DFT results

Q: What does r2SCAN+rVV10 give for the ligand transfer O* + COCl2 → O-COCl* + Cl*, which hands Cl to a top Hf atom (originally bonded to 6 O) on bare monoclinic HfO2(-111) (1.31 nm² cell) (remark: the saddle may be that of another motion)?
A: The zero-point energy contribution to the activation energy from the adsorbed state is -0.01 eV and the zero-point energy correction to the transition-state energy, relative to the separated reactants is 0.02 eV.

Q: What does r2SCAN+rVV10 give for the ligand transfer F* + SiH2Cl2 → Cl* + SiH2FCl, which hands Cl to a top Al atom (originally bonded to 3 O and 3 F) on F-terminated α-Al2O3(0001) (15.3 F/nm²) (surface unit cell of 1.37 nm²)?
A: The zero-point energy contribution to the activation energy from the adsorbed state is -0.01 eV, the zero-point energy correction to the transition-state energy, relative to the separated reactants is 0.01 eV and the zero-point vibrational energy correction to the adsorption energy before reaction is 0.02 eV.

Q: What does r2SCAN+rVV10 give for the reaction PHC(CH3)3* → PC(CH3)3* + H* (decomposition of an adsorbed fragment; the group's H moves to a surface Ge atom that is bonded to its site, and its P atom bonds to a surface Ge atom that is bonded to its site) at neighbouring atoms of two dimers in one row (Ge-PHC(CH3)3 and Ge-H) on otherwise clean Ge(001)-2×1 (2.56 nm² cell)?
A: The change in activation barrier due to zero-point energy is -0.09 eV and the zero-point vibrational energy (ZPVE) correction to the reaction energy is -0.03 eV.

Task: estimate the r2SCAN+rVV10 result for the reaction O-InMe2* + H2Se → O-InMe(SeH)* + CH4 (co-reactant's ligand exchange; following O-H* + InMe3 → O-InMe2* + CH4; the grafted In is bonded to one O and one OH of the surface) on α-cristobalite SiO2(101) with 4.9 single silanols per nm² (1.63 nm² cell).
Answer: zero-point vibrational energy (ZPVE) correction to the barrier from the adsorbed state -0.04 eV, zero-point energy correction to the transition-state energy relative to the separated reactants -0.01 eV, ΔE_ZPE for reactant adsorption before reaction 0.03 eV and vibrational zero-point energy of the separated products relative to the separated reactants 0.08 eV

Q: What does r2SCAN+rVV10 give for the reaction N-H* + B(OiPr)3 → N-B(OiPr)2* + iPrOH (first ligand exchange) on β-Si3N4(0001) terminated with 6.0 NH2 and 6.0 NH groups per nm² (1.50 nm² surface cell)?
A: The zero-point vibrational energy (ZPVE) correction to the barrier from the adsorbed state is -0.12 eV, the zero-point energy correction to the transition-state energy relative to the separated reactants is -0.12 eV, the ΔE_ZPE for reactant adsorption before reaction is 0.01 eV and the vibrational zero-point energy of the separated products relative to the separated reactants is 0.00 eV.

Q: What does r2SCAN+rVV10 give for the etch step *Ga + *OH + HF(g) + HF(g) → *Ga-F + HF(g) + H2O(g) (HF turning OH into H2O, with a second HF as the proton's relay) on (0001) surface of GaN with three quarters of the topmost gallium atoms capped by OH and the remainder by H2O (surface unit cell of 1.05 nm²) (remark: the polar slab has an unscreened field; the saddle covers only a later part of the step; the saddle may be that of another motion; the surface is metastable, as it has a lower form)?
A: The zero-point correction to the activation barrier (from an intermediate) is 0.01 eV and the zero-point energy correction to the transition-state energy, relative to the separated reactants is 0.18 eV.

Q: What does r2SCAN+rVV10 give for the etch step (*Si)3SiCl + HF(g) → (*Si)2SiClF + *SiH (HF breaking the Si-Si back bond) on H-terminated Si(111) (one H per surface Si atom) (1.15 nm² supercell) (remark: other bonds change too)?
A: The zero-point contribution to the activation barrier measured from the adsorbed reactant is -0.14 eV, the ZPE correction to the transition-state energy relative to the separated reactants is -0.09 eV and the ΔZPE of reaction, from isolated reactants to product is 0.03 eV.

Task: estimate the r2SCAN+rVV10 result for the etch step (*GeH)(*Si)2Si(OH) + H2O(g) + H2O(g) → (*GeH)(*Si)Si(OH)2 + *SiH + H2O(g) (H2O breaking the Si-Si back bond, with a second H2O as the proton's relay) on (100) surface of Si0.5Ge0.5 in the 2×1 reconstruction with one H at each end of every dimer (1.22 nm² surface cell, reaction at Si breaking its 2.36 Å bond, initial-state bond distances 1.66 Å (O), 2.35 Å (Si), 2.36 Å (Si) and 2.47 Å (Ge)) (remark: one random arrangement of the alloy).
Answer: zero-point contribution to the activation barrier measured from the adsorbed reactant -0.13 eV, ZPE correction to the transition-state energy relative to the separated reactants 0.07 eV, zero-point vibrational energy (ZPVE) correction to the coadsorption energy of the two unreacted molecules 0.20 eV and vibrational zero-point energy of the separated products relative to that of the separated reactants 0.02 eV

Task: estimate the r2SCAN+rVV10 result for the reaction H* + H* → H2(g) (recombinative desorption) at two bonded surface atoms (Ga-H and As-H) on otherwise bare GaAs(110) surface under −3.0% biaxial strain (surface cell area 1.27 nm²).
Answer: change in activation barrier due to zero-point energy -0.08 eV and zero-point vibrational contribution to the energy of reaction to the separated products -0.12 eV